Calculated properties

(30$\bar{3}$1)-oriented CaGe$_{3}$O$_{4}$ surface [P$\bar{6}$2c] by r2SCAN → surface energy γ 0.56 J/m²
Y$_{6}$Te$_{5}$Se [C2/m] by r2SCAN → bulk modulus 62 GPa
(100)-oriented Ca$_{3}$AlSb$_{3}$ surface [Pnma] by r2SCAN → surface energy γ 0.46 J/m²
(021)-oriented Gd$_{24}$YGa$_{7}$O$_{48}$ surface [Cm] by r2SCAN → surface energy γ 1.02 J/m²